First-principles data

LDA gives wz-AlN with a cation-site In concentration of 33.3% ((0001) film at +1% biaxial strain, one quasi-random Al32In16N48 cell, uniform polarization reversal through the layered hexagonal structure) (remark: the same calculation in r2SCAN+rVV10 missed its lab check; real films switch at far lower fields) a forward intrinsic coercive field (maximum-slope estimate from the switching path) of 35.8 MV/cm and an Ec,int from the path's maximum slope, backward direction of 36.3 MV/cm.
PBEsol gives polar Pca2₁ ZrO2 containing Sc on 6.25% of cation sites together with compensating O-site vacancies on 1.56% of O sites ((001) film at -3% biaxial strain, one quasi-random Zr30Sc2O63 cell, uniform polarization reversal through the tetragonal structure) (remark: the same calculation in r2SCAN+rVV10 missed its lab check; real films switch at far lower fields) a forward intrinsic coercive field (maximum-slope estimate from the switching path) of 9.4 MV/cm and an Ec,int from the path's maximum slope, backward direction of 9.1 MV/cm.